{"formula": "Mo5W4Ta", "sg": "P4/mmm", "xc": "PET-MAD-S 1.6 (machine-learned potential)", "G_VRH [GPa]": 98.39, "E_VRH [GPa]": 255.6, "second-order elastic constant C11 [GPa]": 352.6, "second-order elastic constant C12 [GPa]": 141.6, "second-order elastic constant C13 [GPa]": 143.4, "second-order elastic constant C33 [GPa]": 345.5}
{"formula": "Mg2Pd2In3", "sg": "C2/m", "xc": "MACE-MPA-0 (machine-learned potential)", "G_VRH [GPa]": 20.81, "E_VRH [GPa]": 56.36, "polycrystalline Poisson's ratio ν (Hill average)": 0.354, "longitudinal sound velocity v_l (polycrystalline) [km/s]": 3.666, "v_t (polycrystal) [km/s]": 1.743, "Debye temperature Θ_D from the average sound velocity [K]": 211.7}
{"formula": "Ti2Ru4PtAl3", "sg": "R3m", "xc": "PET-OMat-S (machine-learned potential)", "G_VRH [GPa]": 107.5, "E_VRH [GPa]": 274.2, "second-order elastic constant C11 [GPa]": 344.0, "second-order elastic constant C12 [GPa]": 132.8, "second-order elastic constant C13 [GPa]": 136.1, "second-order elastic constant C33 [GPa]": 338.1}
{"formula": "CdAl4AsP3S", "sg": "Pm", "xc": "PET-OMAD-S (machine-learned potential)", "G_VRH [GPa]": 35.79, "E_VRH [GPa]": 92.71, "highest Γ-point phonon frequency of the simulation cell [1/cm]": 464.5, "E_mix (ref. CdAl4P4S and CdAl4As4S, both R3m) [meV/atom]": 1.334, "polycrystalline Poisson's ratio ν (Hill average)": 0.295, "longitudinal sound velocity v_l (polycrystalline) [km/s]": 6.175}